At the r²SCAN level, GeSi2Se6 (C2/c, #15) shows a r2SCAN high-frequency relative permittivity of 6.73.
At the GGA-PBEsol level, the (01-15) surface of ZrNb3C4 (R-3m) shows a surface energy γ of 2.29 J m-2.